HSE06 hybrid DFT predicts that Ca3InN3 in P63/m has a computed band-gap energy of 1.46 eV. HISS predicts that BaY2NiO5 in Immm (remark: not the ground state) has a maximum spin magnetic moment on a single atom of 1.722 μ_B. MACE-MPA-0+D3(BJ) (machine-learned potential) predicts that a free-standing 2D crystal of niobium oxide dibromide in P-1 (2-layer slab) (remark: doubtful) has a cleaving energy of 0.28 J m⁻². r2SCAN meta-GGA gives Ga2PAs in P21/m a computed minimum direct band gap of 0.705 eV. Experimentally, GaP0.5As0.5 (alloy, F-43m) has a smallest direct gap of 2.04 eV (polycrystal, 1e+17 carriers per cm³, 300 K, electroreflectance). DFT (PBEsol) predicts that the (10-10) surface of ScPd4Ga2Al in R-3m (5.1 Å film) has a mean density of states in a window of roughly ±0.2 eV centred on EF of 0.372 states/eV per atom. GAM predicts that Al_Mn in thallium copper manganese selenide (TlCuMnSe2) in I-4m2 (on 1 of 5 sublattice sites) (remark: not the ground state; doubtful: it includes the strain energy of another functional's geometry) has a substitution energy of 1.42 eV. mBEEF gives a (001)-oriented Sr3SeTe2 surface in Immm (13.8 Å thick layer) a valence band maximum below the vacuum level of 4.70 eV. r2SCAN meta-GGA gives Cr_Al (4-fold site) in rhombohedral aluminum carbide (on 1 of 36 sublattice sites) a computed HOMO-LUMO energy gap ΔEHL of 0.210 eV.